Formula  Case  Method  Remark  Result
plasma-free ALD of Rh metal on Rh(111) by successive pulses of RhCl3, CH3CH2I and H2  doses: 10 Pa for 2 s then 100 Pa for 10 s then 100 Pa for 10 s, with 5 s purges  a mean-field microkinetic model on RPBE//rev-vdW-DF2 (worse than guessing on published processes)  this model missed its lab check  minimum temperature of the ALD window, scanned from 50 to 400 °C 50 °C; upper edge of the ALD window within the scanned range of 50 to 400 °C 150 °C
Ru deposition on an Ru(0001) substrate by thermal ALD with sequential exposures to Ru(C(CH2)3)(CO)<sub>3</sub> and O<sub>3</sub>  doses: 10 Pa for 2 s then 100 Pa for 10 s, with 5 s purges, tmm: trimethylenemethane  a mean-field microkinetic model on optB88-vdW//rev-vdW-DF2 (worse than guessing on published processes)  this model missed its lab check; the model has no sink for the precursor's carbon, so any that stays limits growth  minimum temperature of the ALD window, scanned from 50 to 400 °C 100 °C